MACE-MPA-0 (machine-learned potential) gives In₂GaAlSb₄ [P-4m2] (under biaxial strain of +2.4% in the (001) plane, other dimensions fixed) an energy difference ΔE with respect to the unstrained lattice of 10.99 meV per atom and a mean in-plane stress σ_∥ (positive = tensile) of 2.117 GPa.
PET-OMat-S (machine-learned potential) gives HfNbO₄ [P-4m2] (ε = +2% along [001], all other strain components zero) an energy difference ΔE with respect to the unstrained lattice of 3.108 meV per atom and a tension-positive uniaxial stress of 4.346 GPa.
BKS (force field) predicts that α-quartz SiO2 [P3221] (-1% biaxial strain in the (0001) plane) has an energy difference ΔE with respect to the unstrained lattice of 0.756 meV per atom and a mean in-plane stress σ_∥ (positive = tensile) of -0.969 GPa.
GFN1-xTB (tight binding) gives Ga3AlO6 [Cm] (+2% uniaxial strain along [010], other dimensions held) an energy difference ΔE with respect to the unstrained lattice of 3.045 meV per atom and a tension-positive uniaxial stress of 4.337 GPa.
PET-OMAD-S (machine-learned potential) gives ScHf₃ [P6₃/mmc] (ε = +1.6% along [0001], all other strain components zero) an energy difference ΔE with respect to the unstrained lattice of 2.625 meV per atom and a tension-positive uniaxial stress of 2.403 GPa.
PET-MAD-S 1.6 (machine-learned potential) gives KRbSn₂O₃ [R-3m] (under biaxial strain of +1.6% in the (0001) plane, other dimensions fixed) an energy difference ΔE with respect to the unstrained lattice of 3.612 meV per atom and a mean in-plane stress σ_∥ (positive = tensile) of 1.548 GPa.
SevenNet-0 (machine-learned potential) gives Co₄Cu [Cm] (-3% uniaxial deformation along [100]) an energy difference ΔE with respect to the unstrained lattice of 5.476 meV per atom and a tension-positive uniaxial stress of -5.354 GPa.
r²SCAN predicts that cubic diamond (carbon) (-2% (001) biaxial strain) has an energy difference ΔE with respect to the unstrained lattice of 18.09 meV per atom and a mean in-plane stress σ_∥ (positive = tensile) of -25.95 GPa.